Computed values

Task: estimate the r2SCAN+rVV10//rev-vdW-DF2 result for C5H5 adsorbed on the Al/Co-terminated CoAl(110) surface (1.6 nm² cell) (remark: not checked against measurements; lies above a mixture of thinner and denser layers in rev-vdW-DF2; the slab's lower magnetic state isn't used).
Answer: average formation energy per adsorbate with respect to CH₄ and H₂ gases, 3.8 adsorbates/nm² 5.53 eV

Q: What does optB88-vdW//rev-vdW-DF2 give for CH₃C/NiSi₂(111) adlayer system with Si termination (1.15 nm² cell) (remark: not checked against measurements; the surface itself rearranges; lies above a mixture of thinner and denser layers in rev-vdW-DF2)?
A: The average formation energy per adsorbate with respect to CH₄ and H₂ gases, 3.5 adsorbates/nm² is 2.35 eV.

Task: estimate the optB88-vdW//rev-vdW-DF2 result for an adlayer of atomic O on Mo/N-terminated β-Mo2N(001) (1.08 nm² cell) (remark: not checked against measurements; the surface itself rearranges; at best metastable in rev-vdW-DF2; the program warned about an electronic state; may be far too high, as forms that rebuild the surface were set aside).
Answer: average formation energy per adsorbate with respect to O₂ gas, 17.6 adsorbates/nm² -2.72 eV

Task: estimate the rev-vdW-DF2 result for an adlayer of atomic Co on Co/Si-terminated CoSi2(110) (1.21 nm² cell) (remark: not checked against measurements; the surface itself rearranges; lies above a mixture of thinner and denser layers in rev-vdW-DF2).
Answer: average formation energy per adsorbed species at 9.9 per square nanometre, referred to solid cobalt -0.01 eV and average formation energy per adsorbed species at 14.8 per square nanometre, referred to solid cobalt 0.19 eV

Task: estimate the RPBE//rev-vdW-DF2 result for Si-terminated MnP-type RhSi(011) with an adlayer of NH₂ (axes b < a < c) (1.58 nm² cell) (remark: not checked against measurements; the surface itself rearranges; may be far too high, as forms that rebuild the surface were set aside).
Answer: average formation energy per adsorbate with respect to NH₃ and H₂ gases, 13.9 adsorbates/nm² 0.47 eV

Q: What does RPBE//rev-vdW-DF2 give for an adlayer of OH on Si-terminated Mo3Si(110) (1.35 nm² cell) (remark: not checked against measurements; the surface itself rearranges)?
A: The average formation energy per adsorbate with respect to H₂O and H₂ gases, 11.8 adsorbates/nm² is -0.39 eV, the average formation energy per adsorbate with respect to H₂O and H₂ gases, 14.8 adsorbates/nm² is -0.24 eV and the average formation energy per adsorbate with respect to H₂O and H₂ gases, 20.7 adsorbates/nm² is -0.05 eV.

Q: What does optB88-vdW//rev-vdW-DF2 give for N(CH₃)₂/Mo(321) (1.11 nm² cell)?
A: The adlayer energy of formation normalized per adsorbate, 6.3 adsorbates per nm², reference gases CH₄, NH₃ and H₂ is 0.93 eV.

Task: estimate the RPBE//rev-vdW-DF2 result for SiH/Co(0001) (0.85 nm² cell) (remark: not checked against measurements).
Answer: average formation energy per adsorbate with respect to SiH₄ and H₂ gases, 1.2 adsorbates/nm² -0.52 eV, average formation energy per adsorbate with respect to SiH₄ and H₂ gases, 9.4 adsorbates/nm² -0.77 eV, average formation energy per adsorbate with respect to SiH₄ and H₂ gases, 11.8 adsorbates/nm² -0.58 eV, average formation energy per adsorbate with respect to SiH₄ and H₂ gases, 14.1 adsorbates/nm² -0.45 eV, average formation energy per adsorbate with respect to SiH₄ and H₂ gases, 15.3 adsorbates/nm² -0.35 eV and average formation energy per adsorbate with respect to SiH₄ and H₂ gases, 18.8 adsorbates/nm² 0.26 eV

Task: estimate the RPBE//rev-vdW-DF2 result for P/MoSi₂(101̄1) (atomic adlayer, Si-terminated hexagonal-phase substrate) (1.07 nm² cell) (remark: not checked against measurements; the surface itself rearranges; at best metastable in rev-vdW-DF2; lies above a mixture of thinner and denser layers in rev-vdW-DF2).
Answer: average formation energy per adsorbate with respect to PH₃ and H₂ gases, 15.9 adsorbates/nm² 0.09 eV

Task: estimate the r2SCAN+rVV10//rev-vdW-DF2 result for a layer of atomic chlorine adsorbed on silicon-terminated TiSi(210) (cell axes ordered b < c < a) (0.97 nm² cell) (remark: not checked against measurements; at best metastable in rev-vdW-DF2; may be far too high, as forms that rebuild the surface were set aside).
Answer: average formation energy per adsorbate with respect to Cl₂ gas, 13.3 adsorbates/nm² -1.41 eV

Task: estimate the RPBE//rev-vdW-DF2 result for an adlayer of RuCp on Al-terminated RuAl(100) (1.07 nm² cell) (remark: not checked against measurements).
Answer: E_f per adsorbate at 0.9 nm⁻² (average, referenced to Ru(s), CH₄(g) and H₂(g)) 5.67 eV, E_f per adsorbate at 1.9 nm⁻² (average, referenced to Ru(s), CH₄(g) and H₂(g)) 5.71 eV, E_f per adsorbate at 2.8 nm⁻² (average, referenced to Ru(s), CH₄(g) and H₂(g)) 5.78 eV and E_f per adsorbate at 3.7 nm⁻² (average, referenced to Ru(s), CH₄(g) and H₂(g)) 6.39 eV

Task: estimate the optB88-vdW//rev-vdW-DF2 result for F adlayer on the Si-terminated NbSi₂(101̄2) surface (1.53 nm² cell) (remark: not checked against measurements; the surface itself rearranges).
Answer: average formation energy per adsorbate with respect to F₂ gas, 7.8 adsorbates/nm² -4.06 eV, average formation energy per adsorbate with respect to F₂ gas, 9.8 adsorbates/nm² -4.03 eV, average formation energy per adsorbate with respect to F₂ gas, 11.7 adsorbates/nm² -4.01 eV and average formation energy per adsorbate with respect to F₂ gas, 13.7 adsorbates/nm² -4.00 eV

Task: estimate the optB88-vdW//rev-vdW-DF2 result for CHC adlayer on the Co/Si-terminated CoSi(100) surface (1.17 nm² cell) (remark: not checked against measurements; the surface itself rearranges).
Answer: average formation energy per adsorbate with respect to CH₄ and H₂ gases, 6.0 adsorbates/nm² 3.26 eV, average formation energy per adsorbate with respect to CH₄ and H₂ gases, 6.8 adsorbates/nm² 3.31 eV, average formation energy per adsorbate with respect to CH₄ and H₂ gases, 7.7 adsorbates/nm² 3.44 eV, average formation energy per adsorbate with respect to CH₄ and H₂ gases, 9.4 adsorbates/nm² 3.65 eV and average formation energy per adsorbate with respect to CH₄ and H₂ gases, 10.2 adsorbates/nm² 3.73 eV

Task: estimate the RPBE//rev-vdW-DF2 result for an adlayer of Me-amd on Al/Ni-terminated NiAl(110) (0.94 nm² cell, Me-amd: N,N'-dimethylacetamidinate) (remark: not checked against measurements; the surface itself rearranges; a forced packing, past saturation).
Answer: adlayer energy of formation normalized per adsorbate, 5.3 adsorbates per nm², reference gases CH₄, NH₃ and H₂ 7.64 eV

Q: What does rev-vdW-DF2 give for Ru(0001) bearing an EtCp adlayer (1.02 nm² cell) (remark: not checked against measurements)?
A: The average formation energy per adsorbate with respect to CH₄ and H₂ gases, 1.0 adsorbates/nm² is 4.53 eV, the average formation energy per adsorbate with respect to CH₄ and H₂ gases, 2.0 adsorbates/nm² is 4.73 eV, the average formation energy per adsorbate with respect to CH₄ and H₂ gases, 2.9 adsorbates/nm² is 4.93 eV and the average formation energy per adsorbate with respect to CH₄ and H₂ gases, 3.9 adsorbates/nm² is 5.63 eV.

Task: estimate the RPBE//rev-vdW-DF2 result for an adlayer of OH on Al-terminated Al3Ta(110) (1.4 nm² cell) (remark: not checked against measurements; the surface itself rearranges; at best metastable in rev-vdW-DF2; lies above a mixture of thinner and denser layers in rev-vdW-DF2; may be far too high, as forms that rebuild the surface were set aside).
Answer: average formation energy per adsorbate with respect to H₂O and H₂ gases, 17.2 adsorbates/nm² -0.70 eV